Computed values

At the DFT (LDA) level, an atomically thin sheet of GaIn3Se3S (biaxial in-plane strain ε = +1.2%) shows a mean nearest-neighbour (NN) spacing of 2.508 Å, a z_max − z_min of the atomic positions of 5.146 Å and a longest center-to-vertex distance in the S coordination polyhedron of 2.535 Å. According to DFT-PBEsol, CoFe7 in Im-3m ((001) biaxial strain, ε_∥ = +2.4%, ε_⊥ = 0) has a mean nearest-neighbour (NN) spacing of 2.460 Å, a shortest Co nearest-neighbour distance of 2.460 Å and a longest center-to-vertex distance in the Co coordination polyhedron of 2.460 Å. At the DFT-PBE level, AuCuSnBi in P2/m (+1.6% uniaxial strain along [010], other dimensions held) shows a mean nearest-neighbour (NN) spacing of 2.764 Å, a shortest Au nearest-neighbour distance of 2.676 Å and a longest center-to-vertex distance in the Au coordination polyhedron of 2.983 Å. According to DFT-PBE, RbBr in Fm-3m (on the lattice of KBr) has a mean nearest-neighbour (NN) spacing of 3.354 Å and an average of the 6 shortest interatomic distances from the Rb site of 3.354 Å.